Calculated properties

GeSi$_{11}$ (C2, monoclinic), neutral hydrogen interstitial (H$_{\mathrm{i}}$), 36-atom supercell, Si-rich conditions; GGA-PBE; formation energy 1.50 eV
ZrSnS$_{4}$ (Imma, orthorhombic), (110) slab, film thickness 5.1 Å; HSE06@PBE; electron affinity 4.66 eV